First-principles data

the product complex of the gas-phase ligand exchange BBr3 + Al(N(CH3)2)3 → BBr2N(CH3)2 + Al(N(CH3)2)2Br, singlet / r²SCAN-D4//ωB97X-D3(BJ) (remark: not checked against measurements) / relative enthalpy at 298 K (vs. separated reactants): -293.5 kJ mol⁻¹
product complex of the gas-phase abstraction Mo((CH3)3CN)2Cl2 + CH3 → Mo((CH3)3CN)2Cl + CH3Cl, doublet state / PBE0-D3(BJ)//ωB97X-D3(BJ) (remark: not checked against measurements) / relative enthalpy at 298 K (vs. separated reactants): 17.0 kJ mol⁻¹
the reactant complex of the gas-phase reaction Ru(cyclo[CHCHCHCHN])(EtCp) + SiH(OSiH3)3 → RuH(cyclo[CHCHCHCHN]) + Si(OSiH3)3(cyclo[C(CH2CH3)CHCHCHCH]), singlet; second reactant: a molecular model of a hydride; surface modeled: silica / ωB97M-V//ωB97X-D3(BJ) (remark: not checked against measurements) / relative enthalpy at 298 K (vs. separated reactants): -36.9 kJ mol⁻¹
intermediate of the gas-phase ligand exchange Sc(MeCp)3 + AlCl3 → Sc(MeCp)2Cl + Al(MeCp)Cl2, in the singlet state, with the new bonds and those yet to be cleaved / r²SCAN-D4//ωB97X-D3(BJ) (remark: not checked against measurements) / relative enthalpy at 298 K (vs. separated reactants): -159.4 kJ mol⁻¹